Computed values

Zr$_2$ON$_2$ (P1) / DFT-r2SCAN / electron effective mass for density of states calculations: 0.70 m0 / 300 K effective density of conduction-band states N$_C$: 1.5e+19 per cm³ / energy distance from the lowest conduction band to the next: 0.68 eV / effective mass of a hole (m*$_h$): 2.3 m0 / hole density-of-states effective mass: 3.4 m0 / effective valence band density of states (300 K): 1.5e+20 per cm³
RbFr$_3$Te$_2$O$_8$ (P-3m1) / DFT-r2SCAN / electron effective mass for density of states calculations: 0.50 m0 / 300 K effective density of conduction-band states N$_C$: 8.9e+18 per cm³ / energy distance from the lowest conduction band to the next: 0.94 eV / effective mass of a hole (m*$_h$): 9.0 m0 / hole density-of-states effective mass: 11 m0 / effective valence band density of states (300 K): 8.8e+20 per cm³